First-principles data

According to r2SCAN, KCa4(BO3)3 in Ama2, No. 40 (remark: signs depend on the cell's orientation) has an ionic contribution to the clamped EO tensor element r42 of 0.82 pm/V, an ionic contribution to the clamped EO tensor element r51 of -0.94 pm/V, an ionic contribution to the clamped EO tensor element r13 of -0.47 pm/V, an ionic contribution to the clamped EO tensor element r23 of 0.29 pm/V and an ionic contribution to the clamped EO tensor element r33 of -0.19 pm/V.
At the r2SCAN level, wurtzite-derived Zn2PN3 (remark: signs depend on the cell's orientation) shows an ionic contribution to the clamped EO tensor element r42 of 0.16 pm/V, an ionic contribution to the clamped EO tensor element r23 of -0.10 pm/V, an ionic contribution to the clamped EO tensor element r51 of 0.05 pm/V, an ionic contribution to the clamped EO tensor element r13 of -0.02 pm/V and an ionic contribution to the clamped EO tensor element r33 of 0.57 pm/V.
At the r2SCAN and r2SCAN+rVV10 level, tungsten molybdenum telluride (WMoTe4) in Cmm2, No. 35 (remark: signs depend on the cell's orientation) shows an ionic contribution to the clamped EO tensor element r23 of 0.21 pm/V, an ionic contribution to the clamped EO tensor element r33 of 0.14 pm/V, an ionic contribution to the clamped EO tensor element r42 of 0.01 pm/V, an ionic contribution to the clamped EO tensor element r13 of -0.10 pm/V and an ionic contribution to the clamped EO tensor element r51 of -0.09 pm/V.
At the r2SCAN level, BaSrAl4O8 in Imm2 (remark: signs depend on the cell's orientation) shows an ionic contribution to the clamped EO tensor element r42 of -0.46 pm/V, an ionic contribution to the clamped EO tensor element r51 of -0.50 pm/V, an ionic contribution to the clamped EO tensor element r13 of -0.43 pm/V, an ionic contribution to the clamped EO tensor element r23 of 0.05 pm/V and an ionic contribution to the clamped EO tensor element r33 of -0.50 pm/V.
At the r2SCAN and r2SCAN+rVV10 level, indium monotelluride in R3m, No. 160 (remark: signs depend on the cell's orientation) shows an ionic contribution to the clamped EO tensor element r22 of -0.16 pm/V, an ionic contribution to the clamped EO tensor element r33 of 0.35 pm/V, an ionic contribution to the clamped EO tensor element r51 of 0.23 pm/V and an ionic contribution to the clamped EO tensor element r13 of 0.13 pm/V.
According to r2SCAN, ZnGeAsP in I212121 (remark: signs depend on the cell's orientation) has an ionic contribution to the clamped EO tensor element r63 of 0.63 pm/V, an ionic contribution to the clamped EO tensor element r41 of 0.54 pm/V and an ionic contribution to the clamped EO tensor element r52 of 0.62 pm/V.
According to r2SCAN, RbGeIO6 in P312 (remark: signs depend on the cell's orientation) has an ionic contribution to the clamped EO tensor element r22 of 0.07 pm/V and an ionic contribution to the clamped EO tensor element r41 of 0.07 pm/V.
According to r2SCAN and r2SCAN+rVV10, Al4(P2S6)3 in C2 (remark: signs depend on the cell's orientation) has an ionic contribution to the clamped EO tensor element r61 of 0.24 pm/V, an ionic contribution to the clamped EO tensor element r12 of 0.20 pm/V, an ionic contribution to the clamped EO tensor element r22 of -0.19 pm/V, an ionic contribution to the clamped EO tensor element r32 of 0.20 pm/V, an ionic contribution to the clamped EO tensor element r43 of 0.03 pm/V and an ionic contribution to the clamped EO tensor element r41 of 0.05 pm/V.